Simulation summary

| Compound | Case | Theory | Remark | ¹¹⁵In quadrupolar coupling constant C_Q [MHz] | Quadrupole asymmetry parameter η |
|---|---|---|---|---|---|
| amorphous InGaZnO₄ (a-InGaZnO₄) | In atom (bonded to 5 O; 3.95 Å from the defect) at an O vacancy holding one H (charge -1; as H on metal; the missing O was bonded to 1 In, 1 Ga and 1 Zn; nearest metals Zn at 2.0 Å, In at 2.1 Å, Ga at 2.2 Å, Ga at 2.6 Å and Ga at 2.9 Å) | r²SCAN | such values missed their lab check, which had only other elements; a learned potential made the glass; it may ionize in a larger cell; metals trap two of the electrons, and in HSE06 such forms are almost never as stable as charge +1 | -173 | 0.70 |